{"compound": "V2Fe3Ni3", "space_group": "Pmmm, No. 47", "method": "PBEsol", "remark": "doubtful", "net spin moment [Bohr magnetons per atom]": 0.4}
{"compound": "Mn3AuN", "space_group": "P-4m2, No. 115", "system": "under biaxial strain of +3% in the (110) plane", "method": "HSE06", "net spin moment [Bohr magnetons per atom]": 0.0}
{"compound": "Fe5Ge2", "space_group": "Ibam, No. 72", "system": "under biaxial strain of +1% in the (001) plane", "method": "HSE06", "net spin moment [Bohr magnetons per atom]": 2.0}
{"compound": "MnZn3Te2Se2", "space_group": "Cmm2", "method": "LDA", "remark": "not the ground state", "net spin moment [Bohr magnetons per atom]": 0.6}
{"compound": "BaCo6As2", "space_group": "P4/mmm", "system": "+0.8% biaxial strain in the (001) plane", "method": "r2SCAN", "net spin moment [Bohr magnetons per atom]": 1.1}
{"compound": "Cr2As", "space_group": "Fm-3m, No. 225", "method": "r2SCAN", "remark": "not the ground state", "net spin moment [Bohr magnetons per atom]": 2.3}
{"compound": "Fe5SnAl4", "space_group": "P4/mmm, No. 123", "method": "LDA", "net spin moment [Bohr magnetons per atom]": 0.2}
{"compound": "Li2MoF6", "space_group": "P312, No. 149", "system": "under biaxial strain of -1.5% in the (0001) plane", "method": "WC", "net spin moment [Bohr magnetons per atom]": 0.2}
{"compound": "double perovskite LiLa2RuO6", "system": "under biaxial strain of -1.2% in the (001) plane", "method": "PBEsol", "net spin moment [Bohr magnetons per atom]": 0.3}
{"compound": "CrMnAs2", "space_group": "Pmn21", "system": "+1% biaxial strain in the (100) plane", "method": "HSE06", "remark": "doubtful: it relaxed to a cell whose proportions differ from the given one's by over 8%", "net spin moment [Bohr magnetons per atom]": 1.8}
{"compound": "Sc5Co4In", "space_group": "P4/mmm, No. 123", "method": "vdW-DF-cx", "remark": "doubtful", "net spin moment [Bohr magnetons per atom]": 0.1}
{"compound": "Ca2V3O8", "space_group": "C2/m, No. 12", "system": "under biaxial strain of -1.5% in the (001) plane", "method": "HISS", "net spin moment [Bohr magnetons per atom]": 0.2}